Computed values

(100)-oriented Ni2InSn2 surface (#59), 8.8 Å thick; rev-vdW-DF2 (remark: doubtful: it includes the strain energy of another functional's geometry); E_surf 0.79 J m⁻²
(0001)-oriented Pt3Al2 surface (#194), 13.0 Å thick; PET-OMat-S (machine-learned potential); E_surf 0.78 J m⁻²
(10-10)-oriented Y3PtAl3Si2 surface (#189), 5.9 Å thick; DFT-r2SCAN; E_surf 1.28 J m⁻²
Mo5Ir4Rh (P4/mmm), (110) surface, 7.7 Å film; PET-OMAD-S (machine-learned potential); E_surf 3.14 J m⁻²
(10-10)-oriented Sc2TiB6 surface (#191), 4.6 Å thick; r²SCAN+D3(BJ)-ATM; E_surf 3.24 J m⁻²
(11-20)-oriented ordered Rb2S0.5Se0.5 surface (#166), 11.0 Å thick; PBEsol+D3 (remark: doubtful: it includes the strain energy of another functional's geometry); E_surf 0.41 J m⁻²
SrSiO3 (Pna21), (010) surface, 5.6 Å film; rigid-ion Morse (force field); E_surf 0.52 J m⁻²
BaAg2In2 (P4/nmm), (100) surface, 9.5 Å film; DFT-PBEsol (remark: doubtful: the cells may differ in a second way, such as a distortion that only some of them made, so their differences needn't come from the stated change); E_surf 0.72 J m⁻²
TiIrCoGe (I-4m2), (100) surface, 5.8 Å film; DFT-PBEsol; E_surf 2.45 J m⁻²
(100)-oriented Ta5Au surface (#65), 6.9 Å thick; PET-MAD-S 1.6 (machine-learned potential); E_surf 2.84 J m⁻²
(001)-oriented SrAuP surface (#198), 13.1 Å thick; rev-vdW-DF2 (remark: doubtful: it includes the strain energy of another functional's geometry); E_surf 0.86 J m⁻²
(110)-oriented IrPtGe4 surface (#141), 6.3 Å thick; r²SCAN+rVV10+SOC (remark: doubtful: it includes the strain energy of another functional's geometry); E_surf 1.28 J m⁻²
Sr2Sb2Te (I4/mmm), (101) surface, 12.5 Å film; DFT-HSE06 (remark: doubtful: it includes the strain energy of another functional's geometry); E_surf 0.34 J m⁻²
(110)-oriented FePd2Cu surface (#123), 3.8 Å thick; SevenNet-0 (machine-learned potential); E_surf 1.23 J m⁻²
(0001)-oriented Ca2IrZn6 surface (#164), 17.9 Å thick; DFT-r2SCAN; E_surf 1.01 J m⁻²
TaRh6Pt5 (Cmmm), (010) surface, 11.6 Å film; r²SCAN+SOC (remark: doubtful: it includes the strain energy of another functional's geometry); E_surf 2.18 J m⁻²